Calculated properties

Compound  Space group  Functional  Volume [Å³ per atom]
Ba₂TiSnO₆  Fm3̄m, cubic  rigid-ion Morse (force field)  13.4